Within r2SCAN+rVV10, tetragonal (P42/nmc) HfO2 with Ce on 6.25% of the cation sites (clamped to the polar phase's (001) plane at +2% biaxial strain, in its own lowest orientation, one quasi-random Hf30Ce2O64 cell) (remark: the tetragonal cell is distorted, and is tetragonal only on average) is found to have a mean Born effective charge of Ce of 5.40 e, a mean Born effective charge of Hf of 5.08 e and a mean Born effective charge of O of -2.55 e.

Within r2SCAN+rVV10, Pca2₁ HfO₂ with 12.5% Ce on the cation sites ((111) growth plane, -2% biaxial strain, disorder represented by a single quasi-random Hf₂₈Ce₄O₆₄ supercell) is found to have a mean Born effective charge of Ce of 5.53 e, a mean Born effective charge of Hf of 5.27 e and a mean Born effective charge of O of -2.65 e.

monoclinic (P21/c) ZrO2 with Ce on 12.5% of the cation sites, with the dopants clustered on neighbouring sites (stress-free, Zr28Ce4O64 cell) was studied in r2SCAN+rVV10, where its mean Born effective charge of Ce equals 5.55 e, its mean Born effective charge of Zr equals 5.36 e and its mean Born effective charge of O equals -2.69 e.